Calculated properties

TlAgS (Pnma)
functional: HSE06 with spin-orbit coupling
excess of the least direct gap over the band gap by HSE06 with spin-orbit coupling: 0.00 eV
narrowing of HSE06's band gap by spin-orbit coupling: 0.11 eV

TlPdBr3 (Pmma)
functional: r²SCAN+rVV10
largest atomic moment: 0.86 μB
magnetisation: 0.00 T
lead of parallel spins over the best other order: -88.4 meV per magnetic atom

Y3Cu2Zn2P5 (R3m)
functional: r²SCAN
density: 5.07 g/cm³
energy above competing phases: 1 meV/atom
cohesive energy: 4.41 eV/atom
states at Fermi level: 0.06 per eV per atom

lithium nitrate (LiNO3) (R-3c)
functional: r²SCAN
formation energy: -1.03 eV/atom
experiment: formation enthalpy = -482.2 kJ/mol, or -0.9995 eV/atom (298 K)

LiMgMn2Te4 (I-4)
functional: r²SCAN
volume: 31.6 Å³/atom

Tl2ZnSe4 (I-4)
functional: r²SCAN
calculated band gap: 0.59 eV

Gd3Sc2S7 (C2/m)
functional: r²SCAN
formation energy: -2.30 eV/atom

ordered Hf0.5Ti0.5Se2 (P2/m)
functional: HSE06+D3
net magnetic moment: 0.00 μB/atom